Simulation summary

- ZnAu2Mg3 (Cmmm): PBEsol+D3 (remark: doubtful: the k-mesh, or the interpolation on it, may be too coarse) density of states N(E) averaged over approximately E_F ± 0.2 eV 0.268 states/eV per atom
- SrScSb (I4/mmm): LAK density of states N(E) averaged over approximately E_F ± 0.2 eV 1.148 states/eV per atom
- TiC (P6_3/mmc), at 4 GPa: rMS-RPBEl density of states N(E) averaged over approximately E_F ± 0.2 eV 0.247 states/eV per atom, Fermi-surface average of v_F 4.466 10⁵ m/s
- SrScNi2Ga2 (P-3m1): optB88-vdW density of states N(E) averaged over approximately E_F ± 0.2 eV 0.815 states/eV per atom
- GaNiPdSc (F-43m): MS-B86bl density of states N(E) averaged over approximately E_F ± 0.2 eV 0.535 states/eV per atom, Fermi-surface average of v_F 5.593 10⁵ m/s
- GdBaS2 (R-3m): SCAN+rVV10 density of states N(E) averaged over approximately E_F ± 0.2 eV 0.374 states/eV per atom, Fermi-surface average of v_F 5.963 10⁵ m/s, DOS spin polarization near E_F -2.85 %, highest spin magnetic moment among all atomic sites 6.913 Bohr magnetons
- B2 AlRu, -0.8% biaxial strain in the (110) plane: PBEsol+SOC density of states N(E) averaged over approximately E_F ± 0.2 eV 0.760 states/eV per atom, Fermi-surface average of v_F 5.661 10⁵ m/s
- ZrNbSi2 (P-6m2), at 5 GPa: hybrid DFT (HSE06) density of states N(E) averaged over approximately E_F ± 0.2 eV 0.355 states/eV per atom, Fermi-surface average of v_F 7.154 10⁵ m/s
- BiGa2Sr2 (Cmmm), +1% biaxial strain in the (001) plane: hybrid DFT (HSE06) density of states N(E) averaged over approximately E_F ± 0.2 eV 0.432 states/eV per atom, E_strained − E_unstrained 0.980 meV/atom, avg. in-plane stress (+ = tension) 0.573 GPa
- PtCoFe2La2B4 (C222), +1.5% uniaxial strain along [001]: hybrid DFT (HSE06) density of states N(E) averaged over approximately E_F ± 0.2 eV 0.271 states/eV per atom, E_strained − E_unstrained 3.125 meV/atom, σ (uniaxial, tension positive) 4.681 GPa
- Al3Au2PtZr2Hf (Amm2), -4.5% biaxial strain in the (001) plane: optB88-vdW density of states N(E) averaged over approximately E_F ± 0.2 eV 0.382 states/eV per atom, E_strained − E_unstrained 57.87 meV/atom, avg. in-plane stress (+ = tension) -11.65 GPa
- CoFeMn2C4 (I-4), -1.2% uniaxial strain along [001]: DFT (r2SCAN) density of states N(E) averaged over approximately E_F ± 0.2 eV 0.701 states/eV per atom, DOS spin polarization near E_F 4.57 %, highest spin magnetic moment among all atomic sites 1.666 Bohr magnetons
- VMoSSe3 (P3m1): rev-vdW-DF2 density of states N(E) averaged over approximately E_F ± 0.2 eV 0.582 states/eV per atom
- Pt3Ru (Pm-3m): WC density of states N(E) averaged over approximately E_F ± 0.2 eV 1.504 states/eV per atom, Fermi-surface average of v_F 3.364 10⁵ m/s, G_Hill 118.6 GPa, modulus of elasticity (Hill average) 315.1 GPa, elastic stiffness c11 414.7 GPa, elastic stiffness c12 251.2 GPa
- VClBr3 (Pmn2_1), at 2 GPa: DFT-LDA density of states N(E) averaged over approximately E_F ± 0.2 eV 0.881 states/eV per atom, DOS spin polarization near E_F 100 %, highest spin magnetic moment among all atomic sites 1.045 Bohr magnetons
- MoTi2SiGe5 (C2): optB88-vdW density of states N(E) averaged over approximately E_F ± 0.2 eV 0.329 states/eV per atom